Calculated properties

When cubic PaOs₂ (Fd3̄m, cubic) is calculated with DFT (r2SCAN), the Fermi velocity is 2.24 10⁵ m/s.